Calculated properties

HSE06 hybrid DFT gives a Ga dangling bond (backed by three N) with added S near the interface of SiO2 on the polar faces of GaN (0.7 Å into the GaN from interface 1, the Ga face, (0001), of GaN against SiO2) (remark: one site in one model; one charge is only metastable; a lower structure may be missing; the passivant also bonds to other atoms; the passivant doesn't stay bonded at the defect; the defect moves or rebonds away from this site; its rebonding leaves an atom further out short of a bond; its depth differs with its charge; this method missed its lab check) a transition level above valence band of GaN (+5/+1) of -0.15 eV.
LAK on r2SCAN+rVV10 geometries gives substitutionally N-doped HfS2 (P-3m1, 2.08% of S sites, 6.2×10²⁰ cm⁻³) (bulk layered compound, periodic impurities in the neutral charge state, lattice vectors from r2SCAN+rVV10 before doping, SOC off) (remark: the same calculation in HSE06 missed its lab check) a theoretical change in the band gap (undoped host with as many holes in jellium) of 0.021 eV, an optical effective mass (undoped host with as many holes in jellium) of 0.857 m_e and a unscreened plasma energy (undoped host with as many holes in jellium) of 0.999 eV.
r2SCAN meta-GGA gives the recoil ejection of F from the surface of pristine Mo(110) after an uptake of 1.2 F atoms nm⁻² (F knocked outward at 0° to the surface normal, no atom higher, 3 F-Mo bonds to the substrate, 0.84 nm² supercell at 0 K) (remark: this method missed its lab check on differences between elements' cohesive energies) a frozen-atom removal energy (to take neutral F far away with every atom frozen) of 5.21 eV.
ωB97M-V/SMD//B3LYP-D4 predicts that the third transition state in the aqueous cleavage of the Ge-O bond of Ge(OH)F2-OSiH3 (a cluster model of SiGe's oxide) by F⁻ (3 further explicit waters, etchant at 1 mol/L, associative path; at this point: Ge-F forms and H transfer) has a Ge-O Wiberg bond order (bond to the leaving group) of 0.61, an intrinsic atomic orbital charge on the central Ge of 1.76 e, an intrinsic atomic orbital charge on the leaving O of -1.02 e and a Ge-F Wiberg bond order (forming bond) of 0.22.
PBEsol on HSE06 geometries gives a nearest-neighbor Va_Ga–W_In pair in monoclinic InGaZnO4 (IGZO) (P2/m) (Ga and Zn ordered in rows, charge -1, spin 1/2, on the In site with 6 O at a mean 2.19 Å, about C1 symmetry, nucleus: W with 6 O at 1.80 to 2.10 Å, part of the defect and with the most spin) (remark: transition-metal guests' couplings missed their lab check; sensitive to the k-mesh; the orbital term is left out, and may be large; the isotropic part lacks core polarization) an axial ¹⁸³W hyperfine coupling b (A∥ = a + 2b) of -30.5 MHz.
LAK on r2SCAN geometries predicts that an O atom (bonded to 3 In and 1 Zn; 2.88 Å from the defect) at an O vacancy holding two H (charge +2; as one H on metal and a hydroxyl; the missing O was bonded to 4 In; nearest metals In at 2.1 Å, In at 2.3 Å, In at 2.3 Å, In at 2.6 Å and Ga at 3.5 Å) in amorphous phase of In-Ga-Zn-O with 3:1:2 cation stoichiometry (remark: such values missed their lab check; a learned potential made the glass) has a quadrupole coupling C_Q of ¹⁷O of 3.65 MHz.
binary-encounter-Bethe (BEB) theory on G0W0 levels//ωB97X-D3(BJ) gives gaseous WHF2 (name: difluorohydridotungsten) (remark: not checked against measurements; a ground state's spin is unsure) a total electron-impact ionization cross section at 10 eV of 0.148 Å², a total electron-impact ionization cross section at 12 eV of 0.533 Å², a total electron-impact ionization cross section at 15 eV of 1.26 Å², a total electron-impact ionization cross section at 20 eV of 2.92 Å², a total electron-impact ionization cross section at 30 eV of 5.30 Å² and a total electron-impact ionization cross section at 50 eV of 7.29 Å².
optB88-vdW//rev-vdW-DF2 gives RuH(PF3)2* → RuH(PF3)* + PF3* on Al/Ru-terminated RuAl(110) (remark: this method puts whole depositions too far uphill; a ligand is bound by another atom than usual) a reaction energy (each species adsorbed separately) of -0.77 eV.
r2SCAN meta-GGA predicts that an O atom (bonded to 2 In and 1 Ga; 2.58 Å from the defect) at interstitial H (charge -1; as a hydroxyl; nearest metals Ga at 2.3 Å, Ga at 2.5 Å, In at 2.6 Å, Ga at 2.6 Å and In at 2.9 Å) in amorphous In-Ga oxide (In:Ga = 1:1) (remark: such values missed their lab check; a learned potential made the glass; metals trap two of the electrons, and in HSE06 such forms are almost never as stable as charge +1; includes a lasting rearrangement of the glass) has a quadrupole coupling C_Q of ¹⁷O of 5.91 MHz and a field-gradient asymmetry η of 0.43.
r2SCAN with semicore states gives an O atom (bonded to 2 Ga and 1 Zn at 1.83 to 1.99 Å) in a-GaZnO (Ga:Zn = 1:1) (defect-free quenched configuration #5) (remark: such values missed their lab check; a learned potential made the glass) a quadrupole coupling C_Q of ¹⁷O of 4.68 MHz.
HSE06 on r2SCAN+rVV10 geometries predicts that tetragonal (P42/nmc) HfO2 with Al on 6.25% of the cation sites and Ta on 6.25% of the cation sites (clamped to the polar phase's (001) plane at 0% biaxial strain, in its own lowest orientation, one quasi-random Hf28Al2Ta2O64 cell) (remark: the same calculation in r2SCAN+rVV10 missed its lab check; the tetragonal cell is distorted, and is tetragonal only on average) has an energy relative to the polar Pca21 film of 22.4 meV per formula unit.
(RPA+rSE)@PBEsol//r2SCAN+rVV10 gives the reaction HF(g) → HF(surface, split or whole) on Si0.5Ge0.5(100) p(2×2) buckled-dimer surface with 6.5 HF nm⁻² adsorbed on the initially clean surface (in-plane supercell area: 1.23 nm2) (remark: r2SCAN+rVV10 missed its lab check on metals; a rebuilt layer, which a real surface needn't reach; one random arrangement of the alloy) a mean reaction energy (from zero up to this coverage) of -2.24 eV.
HSE06 hybrid DFT gives a nearest-neighbor O_i–Hf_Al pair in alpha-aluminum oxide (R-3c) (defect charge +2, electron spin 1/2, point symmetry ~C1) a net spin on all the Al atoms of 0.00 electrons, a net spin on all the Hf atoms of 0.00 electrons and a net spin on all the O atoms of 1.01 electrons.
LAK on r2SCAN geometries predicts that an O atom (bonded to 4 In at 2.13 to 2.23 Å) in amorphous In2O3 (defect-free quenched configuration #7) (remark: such values missed their lab check; a learned potential made the glass) has a quadrupole coupling C_Q of ¹⁷O of 1.18 MHz.
RPBE//r2SCAN+rVV10 predicts that the ligand transfer F* + SiCl4 → Cl* + SiFCl3, which hands Cl to a top Zr atom (originally bonded to 5 F and 3 O; already with 1 Cl in place of as many F) on fluorinated monoclinic ZrO2(-111), with 18.0 F per nm² (1.33 nm² cell) (remark: r2SCAN+rVV10 missed its lab check on barriers; a higher saddle may lie on the way; the product has a lower form; the starting surface has a lower form; the surface is metastable, as it has a lower form) has an overall barrier (largest rise from any state to a later one, desorption included) of 2.52 eV.
LAK on r2SCAN geometries gives an H atom (neighbours Ga at 1.53 Å (which has 3 O); nearest O at 2.23 and 2.66 Å) at interstitial H (charge -1; as H on metal; nearest metals Ga at 1.5 Å, Ga at 2.6 Å, Ga at 2.6 Å, Ga at 2.7 Å and Ga at 3.4 Å) in amorphous Ga2O3 (remark: such values missed their lab check, which had only other elements; a learned potential made the glass; usually not the lowest form at this charge) a quadrupole coupling C_Q of ²H of 0.090 MHz and a field-gradient asymmetry η of 0.02.
ωB97M-V//ωB97X-D3(BJ) gives the gas-phase proton-transfer reaction B(CH3)3 + CH3SH → B(CH3)2(SCH3) + CH4 a Eckart tunneling factor at the highest transition state (100 °C) of 2.3, a Eckart tunneling factor at the highest transition state (200 °C) of 1.6, a Eckart tunneling factor at the highest transition state (300 °C) of 1.4 and a Eckart tunneling factor at the highest transition state (400 °C) of 1.3.
HSE06 hybrid DFT predicts that a vacant oxygen site near the boundary between amorphous SiO2 and the (-201) face of β-phase Ga2O3 (depth 1.0 Å in β-Ga2O3 (from interface 1)) (remark: one site in one model; a metastable level; this method missed its lab check) has a transition level above valence band of β-Ga2O3 (+2/+1) of 2.64 eV and a transition level above valence band of β-Ga2O3 (+1/0) of 2.27 eV.
ωB97X-D3(BJ) gives gaseous MnCp(CO)(PH3)⁺ (sextet, cation of: carbonyl(cyclopentadienyl)(phosphine)manganese) (remark: a ground state's spin is unsure) a shortest Mn-C distance (center to ligand) of 2.305 Å, a longest Mn-C distance (center to ligand) of 2.406 Å, a Mn-P distance of 2.530 Å, a C-Mn-Cp angle of 119 degrees, a C-Mn-P angle of 103 degrees and a Cp-Mn-P angle of 138 degrees.
optB88-vdW//rev-vdW-DF2 predicts that HCHO* dissociation to HCO* + H* on CH2CHCH2/Rh(111) with 3.0 CH2CHCH2 species/nm² (periodic surface cell of 1.01 square nanometres) (remark: the same calculation in rev-vdW-DF2 missed its lab check on clean surfaces' barriers; any barrier to entering the layer is left out) has an energy of the transition state relative to the gas-phase reactant of -0.93 eV.
r2SCAN on r2SCAN+rVV10 geometries gives a C atom (bonded to H and 2 C; one of 3 alike) of intact adsorbed pyridine on monoclinic HfO2(001) after amination, with bridge-bonded NH2 at 3.8 nm⁻² and bridge-bonded OH at 3.8 nm⁻² (adsorbed at a surface density of 0.95 × 10¹⁴ per cm²) (remark: the surface is metastable, as it has a lower form; less sure, as electrons probably drifted into a level that the hole pulls down) a Bader charge of C (with the core hole, counting its charge) of -1.25 e and an adsorbate's gain of Bader electrons with the core hole (which overstates the charge transfer) of 0.16.
r2SCAN-D4//ωB97X-D3(BJ) predicts that the gas-phase protolysis SiH2I2 + CH3CH2OH → SiH2IOCH2CH3 + HI has a reaction enthalpy at 298 K of -29.5 kJ/mol.
G0W0@ωB97X-D3(BJ)//ωB97X-D3(BJ) gives gaseous SeMe(NiPr2) (name: (diisopropylamido)(methyl)selenium) a binding energy of occupied level 13 (counted from the highest, with levels of like energy grouped) of 15.7 eV, a binding energy of occupied level 14 (counted from the highest, with levels of like energy grouped) of 16.3 eV, a binding energy of occupied level 15 (counted from the highest, with levels of like energy grouped) of 17.8 eV and a binding energy of occupied level 16 (counted from the highest, with levels of like energy grouped) of 19.3 eV.
r2SCAN-D4/SMD//B3LYP-D4 gives the aqueous cleavage of the Si-O bond of Si(CH2Cl)(CH3)2-OSiH3 (a cluster model of a silylated oxide or low-k film) by water (associative reaction in pure water with 3 more waters included explicitly) (remark: this method missed its lab check) a Gibbs energy barrier at 25 °C (largest rise from the reactants or any minimum reached first) of 122.8 kJ/mol and a log10 of the Eyring rate per bond in s⁻¹ (25 °C, in pure water) of -8.7.
harmonic transition-state theory on RPBE//rev-vdW-DF2 predicts that the reaction SiH2I2* → SiHI2* + H* on Si-terminated CoSi2(111) precovered with 6.3 I per nm² (1.12 nm² cell) (remark: the layer has a lower arrangement that the search missed; the reactant is unbound in this method, so this means little) has a log10 of the forward rate constant in s⁻¹ (200 °C) of 0.3, a log10 of the forward rate constant in s⁻¹ (300 °C) of 2.6 and a log10 of the forward rate constant in s⁻¹ (400 °C) of 4.2.
HSE06 ΔSCF on r2SCAN geometries gives a Zn atom (with a share of the trapped electrons; neighbours O at 1.98, 2.06 and 2.15 Å; nearest metal Zn at 2.44 Å; 1.75 Å from the defect) at an O vacancy with one H 3.7 Å away (charge -1; as H on metal; the missing O was bonded to 4 Zn; the metals nearest to the vacant site are Zn at 1.3 Å, Zn at 1.7 Å, Zn at 1.7 Å, Zn at 2.8 Å and In at 3.3 Å) in a-InZnO (In:Zn = 1:3) (remark: not checked against measurements; a learned potential made the glass; it may ionize in a larger cell; metals trap two of the electrons, and in HSE06 such forms are almost never as stable as charge +1; includes a lasting rearrangement of the glass; without the cell's charged background, about 0.2 eV higher per unit of positive charge) a core-level Zn 2p binding-energy shift (relative to its element's mean in the defect-free film) of -0.41 eV.
HSE06 ΔSCF on r2SCAN geometries predicts that a nearest-neighbor Li_i–B_Ge pair in diamond-cubic germanium (at the measured lattice, charge 0, atom: Ge with 1 B at 2.19 Å, 3 Ge at 2.47 to 2.54 Å and 1 Li at 2.64 Å, 2.2 Å from the defect) (remark: such values missed their lab check; one k-point can split like atoms by about 0.3 eV) has a core-level Ge 2p binding-energy shift (relative to the perfect crystal) of 0.04 eV.
r2SCAN+rVV10 predicts that ClF3 on an otherwise clean Ni(111) surface (coverage 1.20 per nm², reacted: split into Cl (on Ni) and 3 × F (on Ni), 3 Cl-F bonds opened) has a shortest bond from adsorbate Cl to surface Ni of 2.27 Å and a shortest bond from adsorbate F to surface Ni of 1.97 Å.
r2SCAN meta-GGA gives an O atom (neighbours Ga at 1.93 Å (which has 4 O), Zn at 1.97 Å (4 O), Ga at 2.00 Å (4 O), In at 2.21 Å (5 O); 2.47 Å from the defect) at an O vacancy (charge +2; the missing O was bonded to 2 In, 1 Ga and 1 Zn; nearest metals Ga at 2.0 Å, In at 2.1 Å, Zn at 2.2 Å, In at 2.2 Å and In at 3.4 Å) in amorphous phase of In-Ga-Zn-O with 3:2:1 cation stoichiometry (remark: not checked against measurements; a learned potential made the glass; without the cell's charged background, about 0.2 eV higher per unit of positive charge; with the core hole its sign may differ) an initial-state O 1s binding-energy shift (relative to its element's mean in the defect-free film) of 1.27 eV and an initial-state O 1s binding-energy shift (relative to the same atom without the defect) of 0.85 eV.
r2SCAN-D4/SMD//B3LYP-D4 gives Ge-Si bond oxidation by H2O2 + HF in water (SiGe, cluster model Ge(OH)3-SiH3) (3 additional explicit water molecules, 1 M preassociated etchant, stepwise oxidation) (remark: this method missed its lab check) a Gibbs energy of the reactant complex relative to the separated reactants (25 °C) of 9.8 kJ/mol, a Gibbs energy of the first transition state relative to the separated reactants (Si-F forms and 2 H transfers, 25 °C) of 35.6 kJ/mol, a Gibbs energy of the first intermediate relative to the separated reactants (with the bond whole, 25 °C) of 8.4 kJ/mol, a Gibbs energy of the second intermediate relative to the separated reactants (with the bond broken and nothing in its place, 25 °C) of 3.9 kJ/mol, a Gibbs energy of the third intermediate relative to the separated reactants (with the bond broken and nothing in its place, 25 °C) of -16.6 kJ/mol and a Gibbs energy of the fourth transition state relative to the separated reactants (Ge-O forms, O-O breaks and 2 H transfers, 25 °C) of 15.8 kJ/mol.
r2SCAN+rVV10 gives a loss peak (mostly the Si-H stretch of SiH bonded to three Si) in the infrared difference spectrum (after less before, reacting groups only, field normal to the surface, 20 cm-1 line width) of the step Br* + H* → HBr(g) (at the two atoms of one dimer (Si-Br and Si-H)) on otherwise uncovered (001) face of silicon in its 2×1 reconstruction (slab model with a cell area of 2.4 nm²) (remark: the product may have lower forms) a harmonic wavenumber of 2175 cm-1.
r2SCAN+rVV10 gives one H2 molecule in a-HfAl2O5 (remark: not checked against measurements; a learned potential made the glass; for the intact gas, which may also react with the glass; may be too low, as a cell with no path isn't counted; in some cells one of the path's saddles is unconfirmed, so the barrier may be too low) a barrier to permeation (highest point of the easiest path through the glass, relative to the free gas, median over 4 cells) of 1.65 eV, a barrier to permeation with zero-point energy (highest point of the easiest path through the glass, relative to the free gas, median over 4 cells) of 1.83 eV, a barrier to diffusion (highest point of the easiest path through the glass, relative to the lowest site, median over 4 cells) of 1.41 eV and a barrier to diffusion with zero-point energy (highest point of the easiest path through the glass, relative to the lowest site, median over 4 cells) of 1.45 eV.